With DFT (PBE), we obtain for SrMg2Sb2 (space group P-3m1) a hole effective mass m$_{h}$* harmonically averaged over directions of 0.224 m₀.

With DFT-LDA, we obtain for TaIrCoAl (space group P4mm) an enthalpy of formation of -0.6 eV atom⁻¹.

With DFT (PBE), we obtain for PbHgTe$_{2}$ (space group R-3m) (at 1 gigapascals) an average volume per atom of 31 Å3/atom.

Calculations on ilmenite-type zinc metasilicate with HSE06@PBE yield a theoretical direct gap E$_{g}$,dir of 6.063 eV.

With PBE+D3(BJ), we obtain for ordered GeS$_{0.5}$Se$_{1.5}$ (space group P3m1) a compression modulus of 39 GPa.

Calculations on ZrTi$_{2}$N$_{2}$O (space group I4mm) (+1.5% equibiaxial strain in (100)) with DFT (r2SCAN) yield an average volume per atom of 11 Å3/atom.

With rev-vdW-DF2, we obtain for ordered Sn$_{0.5}$Ge$_{0.5}$O (space group P4/nmm) a theoretical band gap of 0.9 eV.

Calculations on ordered GaP$_{0.5}$As$_{0.5}$ (space group P3m1) with DFT (PBEsol) yield a frequency of the lowest Γ-point optical mode (negative values denote imaginary frequencies) of 64.85 cm⁻¹.

Calculations on HgPbSe$_{2}$ (space group P4/mmm) with DFT (PBEsol) yield a C$_{13}$ of 31.19 GPa, a C$_{33}$ of 117.1 GPa, a C$_{44}$ of 13.71 GPa, a ν$_{H}$ of 0.336, an isotropic aggregate V$_{P}$ of 3.091 km/s and a transverse sound velocity v$_{t}$ of the polycrystalline aggregate of 1.538 km/s.

Calculations on a sheet of In5GaSe6 with TPSS yield a theoretical direct gap E$_{g}$,dir of 1.678 eV.

Calculations on a sheet of MnBiSbTe4 (+1.2% biaxial strain in its plane) with PBE+U yield a magnetic moment of 0.7 μB/atom.

Calculations on ordered Mg$_{0.5}$Hg$_{0.5}$I$_{2}$ (space group P-4m2) with LDA+SOC (remark: doubtful: it includes the strain energy of another functional's geometry) yield an enthalpy of formation of -0.9 eV atom⁻¹.

With DFT (PBEsol), we obtain for TaWCo6 (space group P-6m2) (+2.4% uniaxial strain along [11-20]) a theoretical band gap of 0.0 eV.

Calculations on BeLa2Sb2Te (space group P-6m2) (at 3 GPa) with DFT (r2SCAN) yield a theoretical band gap of 0.7 eV.

With r²SCAN+D3(BJ), we obtain for CuPt-ordered InSb$_{0.5}$As$_{0.5}$ (space group R3m) a near-Fermi-level density of states (DOS, window half-width ≈ 0.2 eV) of 0.016 states/eV per atom.

Calculations on Pb2Hg3Te5 (space group I-4m2) with PET-MAD-S 1.6 (machine-learned potential) yield an average volume per atom of 40 Å3/atom.